Computed values

We ran r²SCAN on a Ga atom (neighbours O at 1.83, 1.89 and 1.94 Å; nearest metal Zn at 2.87 Å; 1.92 Å from the defect) with the most spin in its sphere at an O vacancy holding one H (charge 0; as H on metal; the missing O was bonded to 1 Ga and 2 Zn; nearest metals Ga at 1.9 Å, Zn at 1.9 Å, Zn at 2.2 Å, Zn at 3.4 Å and Ga at 3.8 Å) in non-crystalline InGaZnO4 (remark: not checked against measurements; a learned potential made the glass; it may ionize in a larger cell; this method's Ga and In couplings were 30 to 70% too small in two measured radicals; the isotropic part lacks core polarization; this form is never the stable one in HSE06) and found that its isotropic ⁶⁹Ga hyperfine coupling is 3436 MHz, its principal ⁶⁹Ga hyperfine value (smallest in size) is 3372 MHz, its principal ⁶⁹Ga hyperfine value (middle in size) is 3374 MHz and its principal ⁶⁹Ga hyperfine value (largest in size) is 3563 MHz.

When a Ga atom (neighbours O at 1.83, 1.83, 1.87 and 1.89 Å; nearest metal Ga at 2.93 Å; 4.3 Å from the defect) at an O vacancy with one H 2.9 Å away (charge 0; as H on metal; the missing O was bonded to 1 Ga and 3 Zn; the metals nearest to the vacant site are Zn at 1.7 Å, Zn at 1.9 Å, Ga at 3.4 Å, Zn at 3.4 Å and Ga at 3.6 Å) in a-Ga-Zn-O (cation ratio Ga:Zn = 1:2) is calculated with HSE06 on r2SCAN geometries (remark: not checked against measurements; a learned potential made the glass; this method's Ga and In couplings were 30 to 70% too small in two measured radicals; the isotropic part lacks core polarization; this form is never the stable one in HSE06), the isotropic ⁶⁹Ga hyperfine coupling is 20.2 MHz, the principal ⁶⁹Ga hyperfine value (smallest in size) is 19.6 MHz, the principal ⁶⁹Ga hyperfine value (middle in size) is 19.9 MHz and the principal ⁶⁹Ga hyperfine value (largest in size) is 21.0 MHz.